ScCu4Ga (F-43m) | HSE06 hybrid DFT | ΔEf -0.29 eV per atom
Ga3AlNAs3 (Amm2) | DFT (PBEsol) | ΔEf -0.18 eV per atom
Al5Sn (Cmmm) | DFT (PBEsol) | ΔEf 0.08 eV per atom
CuAlSnSe4 (I-4) | MACE-MPA-0 (machine-learned potential) | ΔEf -0.52 eV per atom